Calculated properties

1. Ge1 Pt8 Si3 (C2/m): r²SCAN electronic DOS in a window of about ±0.4 eV centered on the Fermi energy 0.256 states/eV per atom
2. As2 Mg3 P2 Sb2 (Cmm2), Si dopant on an As site, 12.5% Si: r²SCAN electronic DOS in a window of about ±0.4 eV centered on the Fermi energy 0.259 states/eV per atom
3. cobalt, (111) thin film, about 8 Å thick, with Pd for the outermost Co: PBEsol electronic DOS in a window of about ±0.2 eV centered on the Fermi energy 0.864 states/eV per atom, spin polarisation near the Fermi level -54.33 %, maximum atom-resolved spin moment 1.813 μB
4. W2GeSi3 (Amm2): PBE unit-cell edge length a 4.606 angstrom, unit cell dimension b 4.610 angstrom, lattice constant c 7.971 angstrom, mass density 10.29 g cm⁻³, average nearest-neighbour interatomic distance 2.627 angstrom, minimum interatomic distance 2.604 angstrom